Compound & Space group & Case & Method & Remark & Result \\
\hline
ordered Ge0.125Si0.875C & #8 & - & TPSS & doubtful: it includes the strain energy of another functional's geometry & formation energy from the elements -0.3 eV per atom \\
TaNbMo4P6 & Cm & -4.5% biaxial strain in the (100) plane & DFT (r2SCAN) & - & average volume per atom 14 Å3/atom \\
InCu7O4 & #10 & (100) in-plane biaxial strain of +1.5% & PBE0 & - & computed band-gap energy 1.5 eV \\
Heusler Co2FeIn & Fm-3m & - & DFT (PBE) & doubtful & electronic DOS in a window of about ±0.2 eV centered on the Fermi energy 0.369 states/eV per atom; degree of spin polarisation around E_F 13.58 % \\